ScTe2 (Immm), (114) surface by r2SCAN+rVV10 => surface energy per unit area 0.50 J m-2